DFT results

| Compound | Space group | Case | Theory | Remark | Result |
|---|---|---|---|---|---|
| AlN | P6_3mc | (10-14) surface, wurtzite structure, 18.1 Å slab, relaxed in the 1×1 cell, cut between atomic planes 0.38 Å apart, with Al outermost on both sides, on one of the slab's two faces, for the N atom 1.09 Å below the outermost atom | DFT (r2SCAN) | the clean faces are a reconstruction, which may need heat to form; may depend on the slab's thickness | vertical shift from the bulk lattice site (positive towards the vacuum) 0.03 Å; in-plane displacement from the bulk position 0.04 Å; net Bader charge -2.43 e; closest N-Al contact 1.816 Å; on-site magnetic moment m 0.00 μ_B |
| Cu3Pd | Pm-3m | (111) surface, L12 structure, 17.0 Å slab, relaxed in the 1×1 cell, cut between atomic planes 2.12 Å apart, with Cu and Pd outermost on both sides, for the outermost Pd atom | DFT (r2SCAN) | - | vertical shift from the bulk lattice site (positive towards the vacuum) 0.03 Å; in-plane displacement from the bulk position 0.00 Å; net Bader charge -0.36 e; closest Pd-Cu contact 2.599 Å |
| ScN | Fm-3m | (211) surface, 15.6 Å slab, relaxed in the 1×1 cell, cut between atomic planes 0.92 Å apart, with Sc and N outermost on both sides, for the N atom 2.32 Å below the outermost atom | DFT (r2SCAN) | may depend on the slab's thickness | vertical shift from the bulk lattice site (positive towards the vacuum) -0.03 Å; in-plane displacement from the bulk position 0.06 Å; net Bader charge -1.84 e; closest N-Sc contact 2.169 Å |
| Rh | Fm-3m | (211) surface, 15.5 Å slab, relaxed in the 1×1 cell, cut between atomic planes 0.78 Å apart, for the Rh atom 0.71 Å below the outermost atom | DFT (r2SCAN) | r2SCAN probably overstates the clean faces' magnetism | vertical shift from the bulk lattice site (positive towards the vacuum) -0.08 Å; in-plane displacement from the bulk position 0.01 Å; net Bader charge -0.01 e; nearest-neighbor Rh-Rh distance 2.633 Å |
| W | Im-3m | [01-1] step (for a miscut toward (111)) on the (211) surface, unreconstructed, one layer high, from the vicinal (533) surface with terraces 14.6 Å wide, mean over the W atoms with 12 neighbours within 3.28 Å | DFT-PBEsol | - | displacement u_⊥ from the bulk lattice site (normal to the vicinal plane, positive outwards) 0.01 Å; average bond length change relative to bulk -1.1 %; ε_d − E_F (occupied states only) -2.74 eV |
| Ir | Fm-3m | kink in the close-packed A ledge with a square microfacet on the (111) surface plane, unreconstructed, from the vicinal (15 13 23) surface with kinks 12.2 Å apart and terraces 8.9 Å wide, mean over the Ir atoms with 7 neighbours within 3.25 Å | DFT-PBEsol | - | displacement u_⊥ from the bulk lattice site (normal to the vicinal plane, positive outwards) -0.15 Å; average bond length change relative to bulk -2.3 %; ε_d − E_F (occupied states only) -2.88 eV |
| BeO | P6_3mc | (10-10) surface, wurtzite structure, 18.7 Å slab, relaxed in the 1×1 cell, cut between atomic planes 1.56 Å apart, with Be and O outermost on both sides, for the Be atom 0.56 Å below the outermost atom | DFT (r2SCAN) | - | vertical shift from the bulk lattice site (positive towards the vacuum) 0.17 Å; in-plane displacement from the bulk position 0.70 Å; net Bader charge 1.73 e; closest Be-O contact 1.564 Å |
| Co | Fm-3m | [010]-oriented step edge on the (100) face, unreconstructed, one layer high, from the vicinal (401) surface with terraces 6.9 Å wide, for the Co atom with 11 neighbours within 2.94 Å | DFT-PBEsol | - | displacement u_⊥ from the bulk lattice site (normal to the vicinal plane, positive outwards) 0.02 Å; average bond length change relative to bulk -0.7 %; ε_d − E_F (occupied states only) -2.32 eV; on-site magnetic moment m 1.66 μ_B |
| AlNi | Pm-3m | (210) surface, 15.4 Å slab, relaxed in the 1×1 cell, cut between atomic planes 0.64 Å apart, with Ni outermost on one side and Al on the other, on the side cut with Al outermost, for the Ni atom 1.79 Å below the outermost atom | DFT (r2SCAN) | r2SCAN probably overstates the clean faces' magnetism | vertical shift from the bulk lattice site (positive towards the vacuum) 0.06 Å; in-plane displacement from the bulk position 0.06 Å; net Bader charge -1.93 e; closest Ni-Al contact 2.444 Å |
| AlRu | Pm-3m | kink in a ledge lying along [1-11] on the (110) surface plane, unreconstructed, from the vicinal (10 7 -2) surface with kinks 12.0 Å apart and terraces 8.9 Å wide, the sort of kink that has 0.5 more Al atoms than the crystal and its terraces would have, mean over the Ru atoms with 10 neighbours within 3.09 Å | DFT-PBEsol | - | displacement u_⊥ from the bulk lattice site (normal to the vicinal plane, positive outwards) -0.04 Å; average bond length change relative to bulk -0.6 %; ε_d − E_F (occupied states only) -1.86 eV |